1. wurtzite GaN (P63mc), N_Ga center, charge +3, spin 1/2, about Cs symmetry, nucleus: Ga with 4 N at 1.92 to 1.95 Å, 1.92 Å from the atom with the most spin, mean of 2 alike: DD-PBE0 on HSE06 geometries (remark: the isotropic part lacks core polarization) isotropic hf interaction constant a of ⁶⁹Ga -106 MHz, Ga-69 dipolar hyperfine constant A_dip (A∥ = A_iso + 2A_dip) -1.23 MHz
2. beta-Ga2O3 (C2/m), Ni on Ga's site, charge 0, spin 1/2, on the Ga site with 6 O at a mean 2.00 Å, about C1 symmetry, nucleus: Ga with 6 O at 1.90 to 2.12 Å, 3.04 Å from the atom with the most spin: HSE (remark: the isotropic part lacks core polarization) isotropic hf interaction constant a of ⁶⁹Ga -13.0 MHz, Ga-69 dipolar hyperfine constant A_dip (A∥ = A_iso + 2A_dip) -0.59 MHz
3. InGaZnO4 (P2/m), V_Ga center, Ga and Zn ordered in rows, charge 0, spin 1/2, about C1 symmetry, nucleus: Ga with 4 O at 1.78 to 1.89 Å, 4.01 Å from the atom with the most spin: r2SCAN on HSE06 geometries (remark: the state is in doubt; the isotropic part lacks core polarization; in a test radical the isotropic part was over 25% off the all-electron value) isotropic hf interaction constant a of ⁶⁹Ga -7.09 MHz, Ga-69 dipolar hyperfine constant A_dip (A∥ = A_iso + 2A_dip) 0.41 MHz